Simulation summary

| crystal | symmetry | case | functional | remark | activation energy of diffusion with equilibrium vacancies (Ru-rich) [eV] | activation energy of diffusion with equilibrium vacancies (Al-rich) [eV] |
|---|---|---|---|---|---|---|
| Ru-Al compound RuAl | Pm-3m | vacancy-assisted silicon migration, substitutional on the Al site, paired with an Al vacancy, chemical potentials limited by the elemental phases or spontaneous vacancy formation, competing compounds neglected | optB86b-vdW on r²SCAN geometries | the same calculation in r2SCAN missed its lab check; a structure wasn't relaxed in its final electronic state; an upper bound; the vacancy wasn't relaxed in its final electronic state; diffusion in real samples may be far faster | 5.36 | 6.62 |